Calculated properties

- diarsenic tritelluride, nanosheet: HSE06 hybrid DFT ionization potential 4.99 eV
- In2SeS (Pmn21, no. 31), ε_biax = -0.8% in the (001) plane: r2SCAN meta-GGA longest distance from Se to its first shell of neighbours 2.668 Å, strain normal to the (001) plane 0.270 %
- CdZnPt2F12 (P-1, no. 2), ε_biax = -1.5% in the (001) plane: HSE06@PBE calculated band gap 4.09 eV
- Cu2CdSnO4 (P312, no. 149), ε_biax = +1% in the (10-10) plane: DFT (PBEsol) lattice constant c 11.70 Å, density 6.283 g/cm³, mean distance to the nearest neighbour 1.916 Å, shortest distance from O to its first shell of neighbours 1.797 Å, longest distance from O to its first shell of neighbours 1.864 Å, strain normal to the (10-10) plane -1.080 %